r2SCAN gives NaCl-type silver iodide a theoretical VBM–CBM gap of 1.15 eV. As measured, AgI (phase not stated) has a band gap of 2.8 eV (direct).
M06-SX gives Zn₂GaPN₄ (I-4) (biaxially strained by +1% in the (001) plane) a theoretical VBM–CBM gap of 4.19 eV.
PBEsol gives TiTaWMo (Pm) a wavenumber of the lowest-lying optical phonon at the Brillouin zone centre (negative if imaginary) of 125.9 cm^-1, an e-ph coupling constant of 0.573 and an electronic MFP λe (T = 300 K) of 4.779 nm.
MACE-MPA-0 (machine-learned potential) gives ordered MgCuAs₀.₅P₀.₅ (Imma) a formation enthalpy of -0.38 eV atom⁻¹.
PET-OMat-S (machine-learned potential) predicts that In₃Se₂S₂ (C2/m) (biaxially strained by -3% in the (001) plane) has a volume of 23.9 Å³/atom.
HSE06 gives SrCa₂NSb (P4/mmm) (remark: without LO-TO splitting) a highest Γ-point phonon frequency of 321 cm^-1.
HSE06 gives SrRuIrGa₂ (I-4m2) (remark: without LO-TO splitting) a highest Γ-point phonon frequency of 263 cm^-1.
r2SCAN gives 1T-vanadium disulfide (-1.2% axial strain in the [11-20] direction) an average DOS within approximately ±0.2 eV of the Fermi level of 0.350 states/eV per atom, an average vF of 1.805 10⁵ m/s, a spin polarisation near the Fermi level of 52.39 % and a largest atomic spin magnetic moment of 1.053 Bohr magnetons.